Ru(EtCp)2 adsorbed on Ru(0001), with a full layer of H in fcc hollows, coverage 0.99 per nm², intact
functional: rev-vdW-DF2
remark: not checked against measurements
binding energy to the surface (negative if bound): -0.84 eV

atomic H adsorbed on Mo(110) precovered with 2.7 N(CH3)2 per nm², 1.12 nm² cell
functional: RPBE//rev-vdW-DF2
remark: the same calculation in rev-vdW-DF2 missed its lab check on clean surfaces
ΔE_form, H₂(g) reference: -0.63 eV
adsorption energy relative to that on the clean surface (positive = destabilized): -0.05 eV

sapphire (Al₂O₃), interstitial N (Nᵢ), charge 0, C1 symmetry
functional: r2SCAN meta-GGA
nitrogen–oxygen bond distance in the defect center: 1.328 Å
total spin moment m_spin: 1 μ_B

chlorine adatom on the clean Cu₂O (111) surface, coverage 0.81 per nm²
functional: HSE06-D3//r2SCAN+rVV10
remark: not checked against measurements; a self-trapped state could be lower; the gap nearly closes, so it's sensitive to the cell and method; distant slab atoms move, so it may depend on the cell's size; the surface is metastable, as it has a lower form
binding energy to the surface (negative if bound): -3.02 eV
adsorption energy with respect to 1/2 Cl₂(g): -1.71 eV

wurtzite ZnO with Li on 16.7% of the cation sites and Al on 16.7% of the cation sites, stress-free, one quasi-random Zn32Li8Al8O48 cell
functional: r2SCAN+rVV10
mean BEC of Zn perpendicular to c: 2.01 e
mean Born effective charge of zinc parallel to the c axis: 2.07 e
mean BEC of Li perpendicular to c: 1.02 e
mean Born effective charge of lithium parallel to the c axis: 1.04 e
mean BEC of Al perpendicular to c: 2.66 e
mean Born effective charge of aluminum parallel to the c axis: 2.75 e

Ge (space group Fd-3m), in tension along [211], other stresses relaxed
functional: r2SCAN meta-GGA
lateral strain in the [01-1] direction at 15% elongation: -2.0 %
lateral strain in the [01-1] direction at 17.5% elongation: -2.3 %
lateral strain in the [01-1] direction at 20% elongation: -2.7 %
lateral strain in the [01-1] direction at 22.5% elongation: -3.2 %

α-cristobalite SiO2(101) with 4.9 single silanols per nm², C atom (in C7H12HfN; bonded to 3 H and N; C-N 1.45 Å) of the adsorbed product of the step O-Hf(C5H5)(NMe2)2* + H2 → O-HfH(C5H5)(NMe2)* + HNMe2 (earlier: HfCp(NMe2)3 binds at O-H and loses NMe2 as HNMe2), coverage 0.61 per nm²
functional: r2SCAN ΔSCF on r2SCAN+rVV10 geometries
remark: not checked against measurements; the product may have lower forms
C 1s core-level shift relative to C bonded to 3 H and one N in gas-phase CpHf(NMe2)3: 0.24 eV
initial-state component of the C 1s chemical shift with respect to C with one N and 3 H neighbours in cyclopentadienyl tris(dimethylamino)hafnium vapour: 0.74 eV
electronic relaxation component of the C 1s core-electron binding energy (CEBE) shift from C coordinated by 3 H and one N in gas-phase (C5H5)Hf[N(CH3)2]3: -0.50 eV

gas-phase dissociative electron attachment e⁻ + AlMe2(NMe2) → AlMe2 + NMe2⁻
functional: B2GP-PLYP-D3(BJ)//ωB97X-D3(BJ)
remark: not checked against measurements
thermodynamic energy threshold E_thr at 0 K: 3.61 eV

electron-induced dipolar dissociation (DD) of an isolated MnBr molecule into Mn⁺ and Br⁻
functional: r2SCAN-D4//ωB97X-D3(BJ)
remark: not checked against measurements
thermodynamic energy threshold E_thr at 0 K: 7.16 eV

zinc-blende Ge₀.₅Si₀.₅ (space group F-43m), Ru-on-Si substitution (Ru_Si), ordered model, neutral, 1e20 defects/cm³
functional: HSE06 (partly with r2SCAN force constants) + T-matrix and Boltzmann transport
remark: the same calculation in r2SCAN missed its lab check; from a small supercell, whose images affect the defect strongly; the real, disordered material conducts heat much less well
lattice contribution to thermal conductivity at room temperature including boundary scattering with L_b = 20 nm: 8.23 W/m-K
lattice contribution to thermal conductivity at room temperature including boundary scattering with L_b = 100 nm: 17.2 W/m-K
lattice contribution to thermal conductivity at room temperature including boundary scattering with L_b = 1000 nm: 31.1 W/m-K

hydroxylated wz-ZnO(0001) (5.6 μ-OH nm⁻²), surface O atom (bonded to Zn, and to Si of the adsorbate; 0.1 Å above the adsorbate-free surface's top heavy atom) beside the adsorbed product of the step O-H* + SiH2Cl2 → O-SiH2Cl* + HCl, coverage 0.92 per nm²
functional: r2SCAN ΔSCF on r2SCAN+rVV10 geometries
remark: its lab check passed, but had no case like this; the slab has an unscreened polarization field; the slab's own field lowers the top's lines by roughly 0.2 eV against the substrate's; the product may have lower forms
O 1s binding energy (referenced to the vacuum level of the adsorbate-free surface, calibrated to one measured line): 534.12 eV
O 1s binding energy shift relative to the substrate peak: 0.84 eV
initial-state contribution to the O 1s core-level shift relative to the substrate peak: 0.15 eV

I4/mmm Pt2Si(112) with a flat, clean surface, primitive surface cell
functional: PBEsol + Boltzmann transport
remark: the same calculation in r2SCAN missed its lab check on pure metals
1 - p (0 for a specular surface): 0.750
⟨Δρ·d⟩ per surface, average over current directions, thick film: 22.64 μΩ cm nm
excess resistivity × film thickness per surface, thick-film limit, for current flow along [11-1]: 19.58 μΩ cm nm
excess resistivity × film thickness per surface, thick-film limit, for current flow along [1-10]: 25.69 μΩ cm nm
pre-relaxation diffuseness 1 - p of electron scattering (0 if perfectly specular): 0.766
thickness-normalized surface resistivity contribution, Δρ·t per surface, thick film, hypothetical perfectly diffuse surface: 30.19 μΩ cm nm

the 180° domain wall on (010) in polar orthorhombic (Pca21) HfO2, with the tetragonal pattern kept and the polar layers in register, at -2% biaxial strain across the polar axis
functional: r2SCAN+rVV10
remark: not checked against measurements
wall energy: 507.5 mJ/m²
coherent domain-wall motion barrier per step, with O kept in its cation tetrahedron: 50.2 mJ/m²
threshold field E_th for barrierless rigid DW displacement at 0 K, O ions remaining in their cation tetrahedra: 3.4 MV/cm
polarization jump across the domain wall, O kept within its cation tetrahedron: 120.4 μC/cm2
dilation across the domain wall: 10 pm

interstitially incorporated Cu in amorphous La₂Si₂O₇, charge +1, mean over cells
functional: r2SCAN+rVV10 on r2SCAN geometries
remark: not checked against measurements; a learned potential made the glass; a lower path may be missing
migration barrier over 10 Å from the lowest-energy site: 1.63 eV

CaPb₃ (space group Pm-3m)
functional: RPBE
remark: the lattice has imaginary phonons at 295 K in one or more functionals
lattice parameter a: 5.033 Å
experiment: a = 4.901 Å (ordered Cu3Au type)

Hf₀.₅Zr₀.₅O₂ (polar orthorhombic, No. 29) doped with Y and Ta on 6.25% and 6.25% of the cation sites respectively, stress-free, one quasi-random Hf14Zr14Y2Ta2O64 cell
functional: r2SCAN+rVV10
remark: not checked against measurements
average high-frequency dielectric constant ε_∞: 4.90